Simulation summary

r²SCAN predicts that O-site N near the a-SiO2/a-InGaZnO4 interface (3.0 angstroms inside the InGaZnO4 (amorphous) from interface 1) (remark: one site in one model; one charge is only metastable; the glass itself may hold the carrier; includes a wider rearrangement of the stack; an unsure charge correction; its depth differs with its charge; the same calculation in HSE06 missed its lab check) has an Et − Ev (+4/+3), a-InGaZnO4 of 1.64 eV and an Et − Ev (+3/+2), a-InGaZnO4 of 1.57 eV.